First-principles data

At the DFT-HSE06 level, the Ca_La–F_O center in rhombohedral LaAlO3 [R-3c] shows a binding energy (positive if they attract) (Fermi level at the valence band's top) of 0.03 eV, a binding energy (positive if they attract) (Fermi level at mid-gap) of 0.28 eV and a binding energy (positive if they attract) (Fermi level at the conduction band's bottom) of 0.28 eV.

At the DFT-HSE06 level, Nb on Mo's site next to P on S's site in 2H-MoS2 [P63/mmc] shows a binding energy (positive if they attract) (Nb_Mo(-1) + P_S(-1) + 2 h⁺ → Nb_Mo–P_S(0)) of -0.10 eV and a binding energy (positive if they attract) (Nb_Mo(-1) + P_S(-1) + h⁺ → Nb_Mo–P_S(-1)) of -0.20 eV.

According to DFT-HSE06, the As_C–Ge_C center in diamond (C) has a binding energy (positive if they attract) (As_C(0) + Ge_C(0) → As_C–Ge_C(0)) of -1.85 eV.

According to DFT-r2SCAN, the Ca_Zr–N_O center in monoclinic ZrO2 [P21/c] (remark: the host may rearrange around Ca_Zr–N_O(0)) has a binding energy (positive if they attract) (Ca_Zr(-2) + N_O(+2) → Ca_Zr–N_O(0)) of 1.26 eV.